Computed values

With scalar-relativistic CCSD(T), we obtain for an isolated system of one neutral nickel atom and one neutral lutetium atom (collision: head-on, energy: CM frame, electronic state: lowest found) (remark: not checked against measurements) a r_min at 1 eV of 1.674 Å, a r_min at 3 eV of 1.600 Å, a r_min at 10 eV of 1.453 Å and a r_min at 300 eV of 0.842 Å.
With scalar-relativistic PBE0, we obtain for an isolated system of one neutral beryllium atom and one neutral technetium atom (collision: head-on, energy: CM frame, electronic state: lowest found) (remark: not checked against measurements) a r_min at 1 eV of 1.546 Å, a r_min at 3 eV of 1.428 Å, a r_min at 10 eV of 1.217 Å, a r_min at 30 eV of 0.997 Å, a r_min at 100 eV of 0.757 Å and a r_min at 300 eV of 0.543 Å.
With scalar-relativistic PBE0, we obtain for an isolated system of one neutral beryllium atom and one neutral sulfur atom (collision: head-on, energy: CM frame, electronic state: lowest found) (remark: not checked against measurements) a r_min at 1000 eV of 0.2571 Å and a r_min at 3000 eV of 0.1374 Å.
Calculations on an isolated system of one neutral aluminum atom and one neutral molybdenum atom (collision: head-on, energy: CM frame, electronic state: lowest found) with scalar-relativistic Hartree-Fock (remark: not checked against measurements) yield a r_min at 1000 eV of 0.512 Å and a r_min at 3000 eV of 0.3397 Å.
Calculations on an isolated system of one neutral phosphorus atom and one neutral bromine atom (collision: head-on, energy: CM frame, electronic state: lowest found) with scalar-relativistic LDA (remark: not checked against measurements) yield a r_min at 1000 eV of 0.510 Å and a r_min at 3000 eV of 0.3352 Å.
Calculations on an isolated system of one neutral sulfur atom and one neutral niobium atom (collision: head-on, energy: CM frame, electronic state: lowest found) with scalar-relativistic CCSD(T) (remark: not checked against measurements) yield a r_min at 1 eV of 1.644 Å, a r_min at 3 eV of 1.594 Å, a r_min at 10 eV of 1.473 Å, a r_min at 30 eV of 1.287 Å, a r_min at 100 eV of 1.028 Å and a r_min at 300 eV of 0.785 Å.
Calculations on an isolated pair of neutral Cr and In atoms (lowest electronic state found, head-on collision, by centre-of-mass energy) with scalar-relativistic PBE0 (remark: not checked against measurements) yield a r_min at 1 eV of 2.136 Å, a r_min at 3 eV of 1.946 Å, a r_min at 10 eV of 1.679 Å, a r_min at 30 eV of 1.406 Å, a r_min at 100 eV of 1.104 Å and a r_min at 300 eV of 0.837 Å.
With scalar-relativistic CCSD(T), we obtain for the Co + Co system (two neutral atoms in free space) (collision: head-on, energy: CM frame, electronic state: lowest found) (remark: not checked against measurements) a r_min at 1 eV of 1.668 Å, a r_min at 3 eV of 1.540 Å, a r_min at 10 eV of 1.351 Å, a r_min at 30 eV of 1.145 Å, a r_min at 100 eV of 0.917 Å and a r_min at 300 eV of 0.713 Å.
With scalar-relativistic ωB97M-V, we obtain for an isolated system of one neutral scandium atom and one neutral iron atom (collision: head-on, energy: CM frame, electronic state: lowest found) (remark: not checked against measurements) a r_min at 1 eV of 1.593 Å, a r_min at 3 eV of 1.464 Å, a r_min at 10 eV of 1.281 Å, a r_min at 30 eV of 1.104 Å, a r_min at 100 eV of 0.883 Å and a r_min at 300 eV of 0.690 Å.
With scalar-relativistic LDA, we obtain for an isolated system of one neutral potassium atom and one neutral scandium atom (collision: head-on, energy: CM frame, electronic state: lowest found) (remark: not checked against measurements) a r_min at 1 eV of 2.108 Å, a r_min at 3 eV of 1.865 Å, a r_min at 10 eV of 1.570 Å, a r_min at 30 eV of 1.282 Å, a r_min at 100 eV of 0.955 Å and a r_min at 300 eV of 0.718 Å.
With scalar-relativistic MP2, we obtain for an isolated pair of neutral Co and Re atoms (lowest electronic state found, head-on collision, by centre-of-mass energy) (remark: not checked against measurements; lacks spin-orbit coupling, which matters here; far from CCSD(T), as second order isn't enough) a r_min at 10 eV of 1.420 Å and a r_min at 30 eV of 1.263 Å.
Calculations on an isolated pair of neutral Ni and Cd atoms (lowest electronic state found, head-on collision, by centre-of-mass energy) with scalar-relativistic ωB97M-V (remark: not checked against measurements) yield a r_min at 1000 eV of 0.613 Å and a r_min at 3000 eV of 0.4422 Å.
With scalar-relativistic Hartree-Fock, we obtain for an isolated system of one neutral boron atom and one neutral platinum atom (collision: head-on, energy: CM frame, electronic state: lowest found) (remark: not checked against measurements; lacks spin-orbit coupling, which matters here) a r_min at 1 eV of 1.405 Å, a r_min at 3 eV of 1.343 Å, a r_min at 10 eV of 1.213 Å, a r_min at 30 eV of 1.044 Å and a r_min at 100 eV of 0.831 Å.
With scalar-relativistic CCSD(T), we obtain for an isolated system of one neutral sodium atom and one neutral rhenium atom (collision: head-on, energy: CM frame, electronic state: lowest found) (remark: not checked against measurements; lacks spin-orbit coupling, which matters here; less sure, as one determinant describes the pair poorly) a r_min at 1 eV of 2.282 Å.
Calculations on an isolated pair of neutral O and Cr atoms (lowest electronic state found, head-on collision, by centre-of-mass energy) with scalar-relativistic MP2 (remark: not checked against measurements) yield a r_min at 1 eV of 1.223 Å, a r_min at 3 eV of 1.179 Å, a r_min at 10 eV of 1.080 Å, a r_min at 30 eV of 0.923 Å, a r_min at 100 eV of 0.723 Å and a r_min at 300 eV of 0.552 Å.
Calculations on the Tc + Tc system (two neutral atoms in free space) (collision: head-on, energy: CM frame, electronic state: lowest found) with scalar-relativistic LDA (remark: not checked against measurements) yield a r_min at 1000 eV of 0.677 Å and a r_min at 3000 eV of 0.4805 Å.
Calculations on an isolated system of one neutral helium atom and one neutral magnesium atom (collision: head-on, energy: CM frame, electronic state: lowest found) with scalar-relativistic r2SCAN (remark: not checked against measurements) yield a r_min at 1 eV of 1.824 Å, a r_min at 3 eV of 1.359 Å, a r_min at 10 eV of 1.022 Å, a r_min at 30 eV of 0.768 Å, a r_min at 100 eV of 0.4962 Å and a r_min at 300 eV of 0.2864 Å.
Calculations on an isolated system of one neutral argon atom and one neutral iodine atom (collision: head-on, energy: CM frame, electronic state: lowest found) with scalar-relativistic ωB97M-V (remark: not checked against measurements) yield a r_min at 1 eV of 2.502 Å, a r_min at 3 eV of 2.192 Å, a r_min at 10 eV of 1.829 Å, a r_min at 30 eV of 1.494 Å, a r_min at 100 eV of 1.163 Å and a r_min at 300 eV of 0.863 Å.
With scalar-relativistic MP2, we obtain for an isolated system of one neutral nitrogen atom and one neutral rubidium atom (collision: head-on, energy: CM frame, electronic state: lowest found) (remark: not checked against measurements) a r_min at 1000 eV of 0.408 Å and a r_min at 3000 eV of 0.2602 Å.
With scalar-relativistic PBE0, we obtain for an isolated system of one neutral gallium atom and one neutral lead atom (collision: head-on, energy: CM frame, electronic state: lowest found) (remark: not checked against measurements; lacks spin-orbit coupling, which matters here) a r_min at 1 eV of 2.021 Å, a r_min at 3 eV of 1.895 Å, a r_min at 10 eV of 1.672 Å, a r_min at 30 eV of 1.433 Å and a r_min at 100 eV of 1.163 Å.
Calculations on an isolated pair of neutral H and Kr atoms (lowest electronic state found, head-on collision, by centre-of-mass energy) with scalar-relativistic Hartree-Fock (remark: not checked against measurements) yield a r_min at 1 eV of 1.899 Å, a r_min at 3 eV of 1.453 Å, a r_min at 10 eV of 1.006 Å, a r_min at 30 eV of 0.740 Å, a r_min at 100 eV of 0.4947 Å and a r_min at 300 eV of 0.3066 Å.
With scalar-relativistic ωB97M-V, we obtain for an isolated system of one neutral technetium atom and one neutral tantalum atom (collision: head-on, energy: CM frame, electronic state: lowest found) (remark: not checked against measurements) a r_min at 300 eV of 0.933 Å, a r_min at 1000 eV of 0.709 Å and a r_min at 3000 eV of 0.523 Å.
Calculations on an isolated system of one neutral iodine atom and one neutral thallium atom (collision: head-on, energy: CM frame, electronic state: lowest found) with scalar-relativistic Hartree-Fock (remark: not checked against measurements) yield a r_min at 300 eV of 1.054 Å, a r_min at 1000 eV of 0.788 Å and a r_min at 3000 eV of 0.577 Å.
With scalar-relativistic Hartree-Fock, we obtain for an isolated system of one neutral manganese atom and one neutral thallium atom (collision: head-on, energy: CM frame, electronic state: lowest found) (remark: not checked against measurements) a r_min at 300 eV of 0.893 Å, a r_min at 1000 eV of 0.657 Å and a r_min at 3000 eV of 0.4754 Å.